At the r2SCAN0 level, As3Au6Cs2Rb4Sb in Pm, No. 6 (remark: doubtful: it includes the strain energy of another functional's geometry) shows a ΔH_mix relative to CsRb2Au3Sb2 (R-3m) and CsRb2Au3As2 (R-3m) of 1.891 meV/atom.